First-principles data

1. bare amorphous HfO<sub>2</sub> substrate, tricarbonyl(trimethylenemethane)ruthenium adsorbed on a full inhibitor layer of butanethiol (bound by BuSH → C4H9S* + H*; 0.8 per nm²), A = 1.19 nm², P = 10 Pa: transition-state theory on HSE06-D3(BJ)//r2SCAN+rVV10 (remark: not checked against measurements; one patch of a glass that a learned potential made; with estimated vibrations) log10 of the equilibrium fractional coverage by the intact molecule, ignoring reactions (250 °C) -1.5
2. clean TiN (100) facet, bis(acetylacetonato)dicarbonylruthenium adsorbed on a full inhibitor layer of butanethiol (bound by BuSH → C4H9S* + ½ H2; 5.6 per nm²), A = 1.78 nm², P = 10 Pa: transition-state theory on optB88-vdW//r2SCAN+rVV10 (remark: not checked against measurements; the reference layer relaxed to a lower form; with estimated vibrations) log10 of the equilibrium fractional coverage by the intact molecule, ignoring reactions (250 °C) -9.5
3. clean W(110) surface, dimethylbis(methylcyclopentadienyl)hafnium adsorbed on a full inhibitor layer of acetylacetone (enol) (bound by Hacac → C5H7O2* + ½ H2; 2.7 per nm²), less one molecule per cell,, A = 1.48 nm², P = 10 Pa: transition-state theory on optB88-vdW//r2SCAN+rVV10 (remark: not checked against measurements; with estimated vibrations) log10 of the equilibrium fractional coverage by the intact molecule, ignoring reactions (250 °C) -1.4
4. (101)-oriented α-cristobalite SiO<sub>2</sub> capped with 4.9 NH<sub>2</sub> per nm² of surface, tricarbonyl(trimethylenemethane)ruthenium adsorbed, A = 1.63 nm², P = 10 Pa: transition-state theory on rev-vdW-DF2//r2SCAN+rVV10 (remark: not checked against measurements; the slab has a lower form; the surface is metastable, as it has a lower form) log10 of the equilibrium fractional coverage by the intact molecule, ignoring reactions (250 °C) -9.3
5. clean Ru(0001) surface, bis(cyclopentadienyl)dimethylhafnium adsorbed on a full inhibitor layer of acetylacetone (enol) (bound by Hacac → C5H7O2* + ½ H2; 2.5 per nm²), A = 1.57 nm², P = 10 Pa: transition-state theory on r2SCAN+rVV10 (remark: not checked against measurements; with estimated vibrations) log10 of the equilibrium fractional coverage by the intact molecule, ignoring reactions (250 °C) -5.7
6. clean Cu(111) surface, SiH3(NSi2H6) adsorbed on a full inhibitor layer of aniline (bound by aniline → C6H6N* + ½ H2; 5.4 per nm²), A = 1.48 nm², P = 10 Pa: transition-state theory on rev-vdW-DF2//r2SCAN+rVV10 (remark: not checked against measurements; with estimated vibrations) log10 of the equilibrium fractional coverage by the intact molecule, ignoring reactions (250 °C) -9.6
7. NH<sub>2</sub>/NH-terminated amorphous Si<sub>3</sub>N<sub>4</sub> (4.3 NH<sub>2</sub>/nm², 4.3 NH/nm²), tricarbonyl(trimethylenemethane)ruthenium adsorbed on a full inhibitor layer of phenol (bound by phenol → C6H5O* + H*; 1.7 per nm²), A = 1.16 nm², P = 10 Pa: transition-state theory on r2SCAN+rVV10 (remark: not checked against measurements; one patch of a glass that a learned potential made; the slab has a lower form; with estimated vibrations) log10 of the equilibrium fractional coverage by the intact molecule, ignoring reactions (250 °C) -7.1